Computed values

With DFT (r2SCAN), we obtain for orthorhombic Ti₂Ni₃Si₄ [#64] an electrons per atom (filled shells, Ti 3d) of 3.1, a band centre from the Fermi level (filled shells, Ti 3d) of -2.16 eV, an electrons per atom (filled shells, Ni 3d) of 8.9, a band centre from the Fermi level (filled shells, Ni 3d) of -2.99 eV, an electrons per atom (filled shells, Si 3p) of 3.0 and a band centre from the Fermi level (filled shells, Si 3p) of -4.70 eV. Calculations on triclinic C₈H₈Br₂CdN₂S₂ [#2] with r2SCAN+rVV10 yield an electrons per atom (filled shells, N 2p) of 3.6, a band centre from the valence band top (filled shells, N 2p) of -4.56 eV, an electrons per atom (filled shells, H 1s) of 0.6, a band centre from the valence band top (filled shells, H 1s) of -5.56 eV, an electrons per atom (filled shells, Cd 4d) of 10 and a band centre from the valence band top (filled shells, Cd 4d) of -7.18 eV. With r2SCAN+rVV10, we obtain for trigonal CsAgIn₂I₈ [#147] an electrons per atom (filled shells, Cs 5p) of 6.0, a band centre from the valence band top (filled shells, Cs 5p) of -7.76 eV, an electrons per atom (filled shells, Ag 4d) of 9.9, a band centre from the valence band top (filled shells, Ag 4d) of -2.66 eV, an electrons per atom (filled shells, In 5s) of 1.1 and a band centre from the valence band top (filled shells, In 5s) of -6.05 eV. Calculations on Y4N2SeS2 [C2/m] with DFT (r2SCAN) yield an electrons per atom (filled shells, S 3p) of 4.8 and a band centre from the valence band top (filled shells, S 3p) of -2.44 eV. Calculations on monoclinic Rb₂La₂PaSe₆ [#12] with r2SCAN+rVV10 yield an electrons per atom (filled shells, Rb 4p) of 6.0, a band centre from the valence band top (filled shells, Rb 4p) of -11.83 eV, an electrons per atom (filled shells, La 5d) of 1.7, an electrons per atom (filled shells, La 4f) of 0.2, a band centre from the valence band top (filled shells, La 4f) of -2.34 eV and an electrons per atom (filled shells, Pa 6d) of 2.4. Calculations on La6Ge2SbSe3 [C2/m] with r2SCAN+rVV10 yield an electrons per atom (filled shells, La 5d) of 2.0, an electrons per atom (filled shells, La 4f) of 0.2, a band centre from the Fermi level (filled shells, La 4f) of -1.85 eV, an electrons per atom (filled shells, Ge 4s) of 1.4, a band centre from the Fermi level (filled shells, Ge 4s) of -7.47 eV and an electrons per atom (filled shells, Ge 4p) of 3.0. Calculations on tetragonal V₂Pd₉Ga [#123] with DFT (r2SCAN) yield an electrons per atom (filled shells, Ga 4p) of 2.0 and a band centre from the Fermi level (filled shells, Ga 4p) of -3.99 eV. With r2SCAN+U, we obtain for Na2Ni(CO3)(SO4) [P21/m] an electrons per atom (filled shells, O 2p) of 4.9 and a band centre from the valence band top (filled shells, O 2p) of -3.86 eV. Calculations on cubic YMgAuZn [#216] with DFT (r2SCAN) yield an electrons per atom (filled shells, Y 4d) of 2.9, a band centre from the Fermi level (filled shells, Y 4d) of -2.10 eV, an electrons per atom (filled shells, Au 5d) of 9.6, a band centre from the Fermi level (filled shells, Au 5d) of -4.86 eV, an electrons per atom (filled shells, Zn 3d) of 10 and a band centre from the Fermi level (filled shells, Zn 3d) of -7.37 eV. Calculations on Gd2HfN3 [P-3m1] with DFT (r2SCAN) yield an electrons per atom (filled shells, N 2p) of 4.1 and a band centre from the Fermi level (filled shells, N 2p) of -4.02 eV. With r2SCAN+rVV10, we obtain for LaPS4 [P21/c] an electrons per atom (filled shells, La 5d) of 1.7, an electrons per atom (filled shells, La 4f) of 0.2, a band centre from the valence band top (filled shells, La 4f) of -1.17 eV, an electrons per atom (filled shells, P 3p) of 2.8, an electrons per atom (filled shells, S 3p) of 4.5 and a band centre from the valence band top (filled shells, S 3p) of -2.09 eV. With DFT (r2SCAN), we obtain for hexagonal Cu [#191] an electrons per atom (filled shells, Cu 3d) of 9.8 and a band centre from the Fermi level (filled shells, Cu 3d) of -2.98 eV. Calculations on triclinic C₁₀H₈Cl₂N₂O₃S₂Sb₂ [#2] with r2SCAN+rVV10 yield an electrons per atom (filled shells, Sb 5p) of 1.7, a band centre from the valence band top (filled shells, Sb 5p) of -3.24 eV, an electrons per atom (filled shells, C 2p) of 2.8, a band centre from the valence band top (filled shells, C 2p) of -5.22 eV, an electrons per atom (filled shells, O 2p) of 4.7 and a band centre from the valence band top (filled shells, O 2p) of -3.40 eV. With DFT (r2SCAN), we obtain for hexagonal CaMgPd [#189] an electrons per atom (filled shells, Pd 4d) of 9.7 and a band centre from the Fermi level (filled shells, Pd 4d) of -3.03 eV. Calculations on rhombohedral Y₃HfRu₄ [#166] with DFT (r2SCAN) yield an electrons per atom (filled shells, Y 4d) of 2.1, a band centre from the Fermi level (filled shells, Y 4d) of -1.96 eV, an electrons per atom (filled shells, Hf 5d) of 2.7, a band centre from the Fermi level (filled shells, Hf 5d) of -2.10 eV, an electrons per atom (filled shells, Ru 4d) of 7.5 and a band centre from the Fermi level (filled shells, Ru 4d) of -1.65 eV. Calculations on trigonal Nb₃Fe₈Al [#156] with DFT (r2SCAN) yield an electrons per atom (filled shells, Nb 4d) of 4.4, a band centre from the Fermi level (filled shells, Nb 4d) of -2.50 eV, an electrons per atom (filled shells, Fe 3d) of 6.7, a band centre from the Fermi level (filled shells, Fe 3d) of -2.59 eV, an electrons per atom (filled shells, Al 3p) of 2.6 and a band centre from the Fermi level (filled shells, Al 3p) of -3.52 eV.